According to MS1, Ca3SeC3 in Cmmm, #65 (+1.5% uniaxial strain parallel to [010]) has a volume per atom of 21.8 Å³/atom.
At the SevenNet-0 (machine-learned potential) level, In3Al2P2Sb3 in R3m shows a volume per atom of 29.9 Å³/atom.